formula  space group  system  experiment  method  calculated energy band gap [eV]
CsSbTeSe  Pm  -  -  DFT-HSE06  0.84
Cs₂PoO₃  No. 173  -  -  DD-r2SCANH with spin-orbit coupling  6.25
K2InBrF4  P4/mmm  -  -  DFT-HSE06  2.86
LiBaSF  No. 63  -  -  DFT-HSE06  3.53
Ba₂Be(BO₃)₂  No. 5  without spin polarization  -  r2SCAN+rVV10  4.24
BaSi5PN9  Cm  -  -  DD-r2SCANH with spin-orbit coupling  6.24
Cs₂SeCl₆  No. 225  -  -  DFT-PBE  2.74
(S₄)(AsF₆)₂  No. 12  -  -  DFT-HSE06  3.53
AgInTe₂  No. 227  -  AgInTe2 (chalcopyrite, I-42d): band gap = 0.95 eV  DFT-HSE06  0.00
GeNbO₄  No. 88  -  -  r2SCAN+rVV10  1.30
Rb2Ni3Se4  Fmmm  -  -  DFT-HSE06  1.74
RbCd₂Zn₂Sb₃  No. 166  -  -  DFT-HSE06  0.49